First-principles data

crystal & case & method & remark & reaction energy from separated reactants to separated products [eV] \\
\hline
near-interface Si dangling bond (back bonds: 2 Si, 1 O) in Al$_{2}$O$_{3}$ on Si(001) & 0.6 Å into the Si from interface 2, the lower (001) face of Si against Al2O3, total charge 0, reaction: Si• + H2 → Si-H + H & RPBE & one path at one site in one model; the same calculation in HSE06 missed its lab check & 1.30 \\
a Si dangling bond (backed by two Si and one O) near the interface of SiO2 on Si(001) & 1.2 Å into the Si from interface 1, total charge 0, reaction: Si• + H2 → Si-H + H & DFT-HSE06 & one path at one site in one model; this method missed its lab check & 0.90 \\
Ge dangling bond back-bonded to three Ge atoms near the Al$_{2}$O$_{3}$/Ge(001) interface & 0.6 Å into the Ge from interface 2, the lower (001) face of Ge against Al2O3, total charge 0, reaction: Ge• + H2 → Ge-H + H & LC-ωPBE & one path at one site in one model; an end point may not be fully relaxed; not checked against measurements & 1.28 \\
dangling bond on a silicon atom with two Si and one O nearest neighbors, in the vicinity of the interface of the Si(001)/SiO$_{2}$/Hf$_{0.5}$Zr$_{0.5}$O$_{2}$ stack & 0.6 Å into the Si from interface 1, the upper (001) face of Si against SiO2, total charge 0, reaction: Si• + H2 → Si-H + H & LC-ωPBE & one path at one site in one model; the same calculation in HSE06 missed its lab check & 0.89 \\
Ge dangling bond back-bonded to three Ge atoms near the GeO$_{2}$/Ge(001) interface & 1.5 Å into the Ge from interface 2, total charge 0, reaction: Ge• + H2 → Ge-H + H & RPBE & one path at one site in one model; not checked against measurements & 1.79 \\
near-interface Si dangling bond (back bonds: 2 Si, 1 O) in HfSiO$_{4}$ on Si(001) & 0.6 Å into the Si from interface 2, the lower (001) face of Si against HfSiO4, total charge 0, reaction: Si• + HF → Si-F + H & r2SCAN+rVV10 & one path at one site in one model; not checked against measurements & -0.17 \\
a Si dangling bond (backed by three C) near the interface of SiO2 on the polar faces of 4H-SiC (model 3) & 0.6 Å into the 4H-SiC from interface 1, the Si face, (0001), of 4H-SiC against SiO2, total charge 0, reaction: Si• + HF → Si-F + H & r2SCAN+rVV10 & one path at one site in one model; not checked against measurements & -0.73 \\
near-interface Si dangling bond with two Si and one Ge back-bonds at SiO$_{2}$ on Si-strained Si$_{0.75}$Ge$_{0.25}$(110) & 0.8 Å into the Si0.75Ge0.25 from interface 2, total charge 0, reaction: Si• + HF → Si-F + H & DFT-r2SCAN & one path at one site in one model; not checked against measurements & 0.50 \\
a Ga dangling bond (backed by three N) near the interface of Si3N4 on the polar faces of GaN & 0.6 Å into the GaN from interface 1, the Ga face, (0001), of GaN against Si3N4, total charge 0, reaction: Ga-H + HF → Ga-F + H2 & r2SCAN+rVV10 & one path at one site in one model; not checked against measurements & -1.17 \\
N3≡Ga• dangling bond near the Si$_{3}$N$_{4}$/Al$_{0.25}$Ga$_{0.75}$N polar-face interfaces & 0.6 Å into the Al0.25Ga0.75N from interface 1, the metal face, (0001), of Al0.25Ga0.75N against Si3N4, total charge 0, reaction: Ga• + HF → Ga-F + H & HISS & one path at one site in one model; a carrier stays in the bands, so the reacting atoms have another charge; not checked against measurements & -0.38 \\
Si dangling bond back-bonded to three Si atoms near the Si$_{2}$N$_{2}$O/Si(001) interface & 1.0 Å into the Si from interface 2, total charge 0, reaction: Si• + HF → Si-F + H & r2SCAN+rVV10 & one path at one site in one model; not checked against measurements & 0.41 \\
N3≡Ga• dangling bond near the SiO$_{2}$/GaN polar-face interfaces & 0.7 Å into the GaN from interface 1, the Ga face, (0001), of GaN against SiO2, total charge 0, reaction: Ga• + H2 → Ga-H + H & LC-ωPBE & one path at one site in one model; an end point may not be fully relaxed; not checked against measurements & 1.04 \\